DFT results

Calculations on In4BeZn2Te9 (C2, No. 5) (light: sun, lifetime: 1, gap: HSE06, bands: semilocal) with AMSET (on r²SCAN's bands) yield an electron mobility μn in the solar cell of 68.1 cm2/V·s and a hole mobility (μh) of the cell's absorber of 84.6 cm2/V·s.
With r2SCAN, we obtain for Ru2Sr3O7 (Ccce, No. 68) an E_form of -2.2 eV/atom.